crystal  space group  method  remark  bulk over shear modulus  longitudinal sound speed [km/s]  transverse sound speed [km/s]  mean sound speed [km/s]  Debye temperature [K]  minimum lattice thermal conductivity [W/(m K)]
intermetallic V7Ir  I4/mmm  r2SCAN meta-GGA  metallic, and in good metals electrons carry most of the heat  3.15  6.09  2.88  3.24  408  1.2
Sr2HfMoO6 (strontium hafnium molybdenum oxide)  P2_1/c  r²SCAN+U  -  2.06  6.43  3.49  3.90  490  1.3
intermetallic VAgAu2  P4/mmm  r2SCAN meta-GGA  metallic, and in good metals electrons carry most of the heat  3.01  3.70  1.77  2.00  232  0.62
intermetallic Y3Pt2In3  P-62m  r2SCAN meta-GGA  metallic, and in good metals electrons carry most of the heat  2.31  3.95  2.07  2.31  241  0.55
Y4Au3Sn  Pmm2  r2SCAN meta-GGA  metallic, and in good metals electrons carry most of the heat  3.34  3.57  1.65  1.86  190  0.45
Rh4Si5 (rhodium silicide)  P2_1/m  r2SCAN meta-GGA  metallic, and in good metals electrons carry most of the heat  1.94  6.80  3.76  4.19  515  1.4
Co5O8Sb  C2/c  r²SCAN+U  -  2.67  6.52  3.26  3.66  488  1.5
BrCsO3  R3m  r2SCAN meta-GGA  -  1.71  2.86  1.64  1.82  199  0.46
La2Ir4AgGe3 (lanthanum iridium silver germanide)  P-4m2  r2SCAN meta-GGA  metallic, and in good metals electrons carry most of the heat  3.35  4.26  1.97  2.22  247  0.64
intermetallic MgRhSn4  I4/mcm  r2SCAN meta-GGA  metallic, and in good metals electrons carry most of the heat  2.88  3.70  1.80  2.02  214  0.51
intermetallic Mg3Cu  Pnma  r2SCAN meta-GGA  metallic, and in good metals electrons carry most of the heat  2.10  5.42  2.92  3.26  362  0.87
intermetallic Sc3CoNi8  R3m  r2SCAN meta-GGA  metallic, and in good metals electrons carry most of the heat  2.11  6.06  3.27  3.65  463  1.3
NiGa2S4 (nickel gallium sulfide)  C2  r2SCAN meta-GGA  -  1.84  4.85  2.72  3.03  329  0.76
Rh7Pt5  C2/m  r2SCAN meta-GGA  metallic, and in good metals electrons carry most of the heat  2.23  5.22  2.77  3.09  379  1.0
intermetallic Y4PtAu3  Pmm2  r2SCAN meta-GGA  metallic, and in good metals electrons carry most of the heat  3.74  3.55  1.58  1.78  185  0.46
Ce2Ir5B2 (cerium iridium boride)  R-3m  r2SCAN meta-GGA  metallic, and in good metals electrons carry most of the heat  2.20  4.85  2.58  2.88  346  0.91